Calculated properties

[RPBE//rev-vdW-DF2] MoF6* → MoF5* + F* on Mo(110) precovered with 23.2 B/nm², 1.12 nm² cell (remark: this method puts whole depositions too far uphill; a ligand has nearly left the adsorbed molecule): energy of reaction with all species adsorbed separately = -1.12 eV
[r2SCAN+rVV10//rev-vdW-DF2] elementary step HCl* → Cl* + H* over the silicon-terminated (112) facet of tetragonal WSi2 with nitrogen preadsorbed at 7.2 atoms nm⁻², 1.24 nm² cell (remark: not checked against measurements; the surface itself rearranges; an adsorbed state may be short-lived): energy of reaction with all species adsorbed separately = -1.97 eV
[RPBE//r2SCAN+rVV10] diamond(100)-(2×1), with one H on each dimer atom, etch step (*C)2(*CH)CH + NF2(g) → (*C)2(*CH)C• + NHF2(g) (NF2• taking H), 1.01 nm² cell (remark: not checked against measurements; the product is barely a minimum): relative energy of the adsorbed product state (separated reactants = 0) = 1.15 eV, desorption energy E_des of the volatile product = 0.11 eV
[r2SCAN+rVV10] F-covered monoclinic ZrO2(-111), 18.0 F atoms/nm², ligand transfer F* + SiCl(CH3)3 → Cl* + SiF(CH3)3, which hands Cl to a top Zr atom (originally bonded to 5 F and 3 O), 1.33 nm² cell (remark: not checked against measurements; other bonds change too; the product has a lower form; the starting site has a lower form; the surface is metastable, as it has a lower form): reaction energy ΔE = E(separated products) − E(separated reactants) = 0.80 eV, desorption energy of the volatile product = 1.38 eV
[optB88-vdW//rev-vdW-DF2] surface step H2* → 2 H* over mixed Al/Co-terminated CoAl(110) carrying 3.3 N(CH3)2 per nm², 0.91 nm² cell (remark: not checked against measurements): energy of reaction with all species adsorbed separately = -1.26 eV
[r2SCAN+rVV10//rev-vdW-DF2] decomposition of surface-bound SiHF to surface-bound SiF and H on Si-terminated ZrSi2(021) (c < a < b) (remark: not checked against measurements): energy of reaction with all species adsorbed separately = -0.66 eV
[optB88-vdW//rev-vdW-DF2] dissociation of adsorbed CH3CH2OH into adsorbed CH3CH2O and H on PF3-precovered Rh(111) (3.0 PF3 per nm²), 1.01 nm² cell (remark: not checked against measurements): energy of reaction with all species adsorbed separately = -0.14 eV
[RPBE//rev-vdW-DF2] reaction HI* → H* + I* on Ir(111) precovered with 1.9 (MeCp) per nm², 1.61 nm² cell (remark: not checked against measurements): energy of reaction with all species adsorbed separately = -1.67 eV
[optB88-vdW//rev-vdW-DF2] H2* dissociation to 2 H* on NiSi(111) (Ni/Si termination, 6.9 Cl/nm² precoverage), 1.16 nm² cell (remark: not checked against measurements; the layer rearranges into a higher form than its reference, and a lower one may exist): energy of reaction with all species adsorbed separately = 0.16 eV
[optB88-vdW//rev-vdW-DF2] the reaction Al(N(CH3)2)2Cl* → Al(N(CH3)2)2* + Cl* on Al/Cu-terminated η2-CuAl(001) (axes b < c < a) (remark: this method puts whole depositions too far uphill): energy of reaction with all species adsorbed separately = 0.23 eV
[rev-vdW-DF2] reaction AlH(CH3)2* → AlH(CH3)* + CH3* on Al-terminated γ-TiAl(110) precovered with 7.3 Br per nm², 1.37 nm² cell (remark: this method puts whole depositions too far uphill; the surface itself rearranges; the layer rearranges into a lower form than its reference; an adsorbed state may be short-lived; the layer has a lower arrangement that the search missed; may include a further rebuilding of the surface): energy of reaction with all species adsorbed separately = -0.35 eV
[HSE06-D3(BJ)//r2SCAN+rVV10 with a CCSD(T) cluster correction] NH2/NH-terminated β-Si3N4(0001) (6.0 and 6.0 nm⁻², respectively), reaction N-H* + N-Ga(NH2)2* → (N)2Ga(NH2)* + NH3 (condensation; following N-H* + GaMe3 → N-GaMe2* + CH4 and then N-GaMe2* + NH3 → N-GaMe(NH2)* + CH4 and then N-GaMe(NH2)* + NH3 → N-Ga(NH2)2* + CH4; the grafted Ga is bonded to one N and one NH2 of the surface), 1.50 nm² cell (remark: not checked against measurements): reaction energy to the separated products = 1.00 eV, ΔEr to the adsorbed state, before desorption = 0.15 eV, E_des of the gas-phase product = 0.86 eV
[r2SCAN+rVV10//rev-vdW-DF2] SiClCH3* fragmentation step giving CH3* + SiCl* on a CoSi2(110) slab with an Co/Si mixed termination (remark: not checked against measurements): energy of reaction with all species adsorbed separately = -0.33 eV
[optB88-vdW//rev-vdW-DF2] CH3NC(CH3)NCH* + O* → CH3NC(CH3)NC* + OH* step on the (0001) surface of Co (remark: not checked against measurements): energy of reaction with all species adsorbed separately = 0.10 eV
[HSE06-D3(BJ)//r2SCAN+rVV10] five-coordinate site of α-AlF3(01-12), ligand transfer F* + AlCl(CH3)2 → Cl* + AlF(CH3)2, which hands Cl to a top Al atom (originally bonded to 5 F), 1.92 nm² cell (remark: not checked against measurements; the ligand ends on another atom): ΔE from the most strongly bound state found to the isolated products = 2.78 eV
[r2SCAN+rVV10] α-cristobalite SiO2(101) surface with 4.9 single silanol groups/nm², reaction O-GaEt(OH)* + H2O → O-Ga(OH)2* + C2H6 (co-reactant's ligand exchange; following O-H* + GaEt3 → O-GaEt2* + C2H6 and then O-GaEt2* + H2O → O-GaEt(OH)* + C2H6; the grafted Ga is bonded to one O and one OH of the surface), 1.63 nm² cell (remark: not checked against measurements): reaction energy after byproduct desorption, relative to the separated reactants = -0.03 eV, overall reaction energy at the most favourable site found (isolated reactants → isolated products) = -0.61 eV, relative energy of the adsorbed product state before desorption (separated reactants = 0) = -0.34 eV, E_des of the gas-phase product = 0.31 eV